When the S knock-on in MoS₂ (2H polytype, 3-fold Mo-coordinated, 150-atom supercell at 0 K, r2SCAN+rVV10 lattice constants, recoil ~3° off a bond axis, pointing away from that neighbour, 98° from the nearest bond direction, 133° from the c axis, impact parameter 0.2 Å to the S atom 4.8 Å ahead, single trajectory at a 9.09 eV recoil) is calculated with r2SCAN molecular dynamics, the distance of the struck atom from its site (at 4.37 fs) is 0.32 Å, the distance of the struck atom from its site (at 5.93 fs) is 0.43 Å, the distance of the struck atom from its site (at 9.18 fs) is 0.65 Å, the distance of the struck atom from its site (at 12.61 fs) is 0.87 Å, the distance of the struck atom from its site (at 18.29 fs) is 1.20 Å and the distance of the struck atom from its site (at 27.29 fs) is 1.64 Å. We ran r2SCAN molecular dynamics on the Hf knock-on in HfO₂ (monoclinic baddeleyite, a < b < c, β = 99°, bonded to 7 O, 192-atom supercell at 0 K, recoil about 3° off a bond axis, pointing towards that neighbour, 3° from pointing at a bonded neighbour, 112° from the c axis, impact parameter 0.2 Å to the O atom 2.0 Å ahead, single trajectory at 51.4 eV recoil energy) and found that its distance of the struck atom from its site (at 92.81 fs) is 2.91 Å, its distance of the struck atom from its site (at 139.21 fs) is 3.14 Å, its distance of the struck atom from its site (at 206.61 fs) is 3.28 Å, its distance of the struck atom from its site (at 311.6 fs) is 3.07 Å, its distance of the struck atom from its site (at 465.35 fs) is 2.50 Å and its distance of the struck atom from its site (at 694.09 fs) is 1.93 Å.